Q: What does MACE-MPA-0 (machine-learned potential) give for Sn₂GeSTe₂ (space group P3m1)?
A: The min. optical phonon freq. at Γ (imag. as negative) is 47.54 1/cm.

Task: estimate the PBEsol result for FeMnVTi (space group P4mm).
Answer: min. optical phonon freq. at Γ (imag. as negative) 162.8 1/cm

Q: What does PET-OMat-S (machine-learned potential) give for NiPtCo (space group Imm2)?
A: The min. optical phonon freq. at Γ (imag. as negative) is 135.6 1/cm.

Task: estimate the PET-OMat-S (machine-learned potential) result for NiPdGeSi (space group Pmn2₁).
Answer: min. optical phonon freq. at Γ (imag. as negative) 94.42 1/cm

Q: What does MACE-MPA-0+D3(BJ) (machine-learned potential) give for NbOBrI (space group C2)?
A: The min. optical phonon freq. at Γ (imag. as negative) is 48.46 1/cm.

Q: What does PET-OMat-S (machine-learned potential) give for NiPtRu₂ (space group P3m1)?
A: The min. optical phonon freq. at Γ (imag. as negative) is 71.54 1/cm.

Task: estimate the PET-MAD-S 1.6 (machine-learned potential) result for Ru₄HfSrSi₄ (space group C2/m).
Answer: min. optical phonon freq. at Γ (imag. as negative) 35.78 1/cm

Task: estimate the PBE+D3(BJ) result for Zn₂PI (space group R3m).
Answer: min. optical phonon freq. at Γ (imag. as negative) 46.12 1/cm

Task: estimate the MACE-MPA-0 (machine-learned potential) result for FeCoSi4 (space group R-3m).
Answer: min. optical phonon freq. at Γ (imag. as negative) 91.90 1/cm

Q: What does PET-MAD-S 1.6 (machine-learned potential) give for GaInNAs (space group P3m1)?
A: The min. optical phonon freq. at Γ (imag. as negative) is 77.35 1/cm.

Task: estimate the PBE result for PdPt₅Si₃ (space group C2).
Answer: min. optical phonon freq. at Γ (imag. as negative) 76.77 1/cm

Task: estimate the LDA result for SnCu₂Ag (space group P-6m2).
Answer: min. optical phonon freq. at Γ (imag. as negative) 89.40 1/cm

Task: estimate the MACE-MPA-0 (machine-learned potential) result for Al₂GaTi₃ (space group P2/m).
Answer: min. optical phonon freq. at Γ (imag. as negative) 118.2 1/cm

Task: estimate the PBEsol result for CdHgZnTe3 (space group Imm2).
Answer: min. optical phonon freq. at Γ (imag. as negative) 26.06 1/cm

Task: estimate the MACE-MPA-0 (machine-learned potential) result for ordered In₀.₄Ga₀.₆As (space group C2).
Answer: min. optical phonon freq. at Γ (imag. as negative) 66.97 1/cm

Task: estimate the MACE-MPA-0+D3(BJ) (machine-learned potential) result for Sb₂SSeTe (space group R3m).
Answer: min. optical phonon freq. at Γ (imag. as negative) 58.37 1/cm

Task: estimate the MACE-MPA-0 (machine-learned potential) result for ordered Sc₀.₆Al₀.₄N (space group Immm).
Answer: min. optical phonon freq. at Γ (imag. as negative) 97.87 1/cm

Task: estimate the PBEsol result for Cr3MnGaAl (space group P4mm).
Answer: min. optical phonon freq. at Γ (imag. as negative) 150.6 1/cm

Task: estimate the rev-vdW-DF2 result for MoSeTe (space group P63mc).
Answer: min. optical phonon freq. at Γ (imag. as negative) 26.59 1/cm

Q: What does PET-MAD-S 1.6 (machine-learned potential) give for Hf3C2N (space group I4/mmm)?
A: The min. optical phonon freq. at Γ (imag. as negative) is 113.4 1/cm.

Task: estimate the PBE result for CuSrBaO₃ (space group C2/m).
Answer: min. optical phonon freq. at Γ (imag. as negative) 71.24 1/cm

Task: estimate the PET-OMat-S (machine-learned potential) result for Ti3NbN4 (space group I4/mmm).
Answer: min. optical phonon freq. at Γ (imag. as negative) 65.82 1/cm

Task: estimate the PET-OMAD-S+D3(BJ) (machine-learned potential) result for Hf2ZrS6 (space group C2/m).
Answer: min. optical phonon freq. at Γ (imag. as negative) 62.84 1/cm

Q: What does PET-OMAD-S (machine-learned potential) give for Sn2GeSi (space group P3m1)?
A: The min. optical phonon freq. at Γ (imag. as negative) is 31.43 1/cm.

Q: What does PET-OMat-S (machine-learned potential) give for Ni₂Fe₃ (space group R-3m)?
A: The min. optical phonon freq. at Γ (imag. as negative) is 162.3 1/cm.

Task: estimate the SevenNet-0 (machine-learned potential) result for NiPdB (space group Pmn2₁).
Answer: min. optical phonon freq. at Γ (imag. as negative) 87.38 1/cm

Q: What does PET-MAD-S 1.6 (machine-learned potential) give for B₂NP (space group R3m)?
A: The min. optical phonon freq. at Γ (imag. as negative) is 307.3 1/cm.

Task: estimate the PET-MAD-S 1.6 (machine-learned potential) result for RuPdGeSi (space group P21).
Answer: min. optical phonon freq. at Γ (imag. as negative) 81.98 1/cm

Q: What does SevenNet-l3i5 (machine-learned potential) give for TaSiC2 (space group P3m1)?
A: The min. optical phonon freq. at Γ (imag. as negative) is 147.2 1/cm.

Q: What does PBEsol give for Mn₂ThGe₂ (space group I4/mmm)?
A: The min. optical phonon freq. at Γ (imag. as negative) is 114.2 1/cm.

Q: What does PBE+D3(BJ) give for AlInS₃ (space group Cm)?
A: The min. optical phonon freq. at Γ (imag. as negative) is 43.45 1/cm.

Task: estimate the PBE result for AlIn₂PAs₂ (space group P3m1).
Answer: min. optical phonon freq. at Γ (imag. as negative) 45.71 1/cm